First-principles data

formula	space group	expt.	theory	heat of formation [eV per atom]
rock-salt CaS	Fm-3m, #225	formation enthalpy -478.3 kJ/mol (B1, 298 K)	PBE	-2.3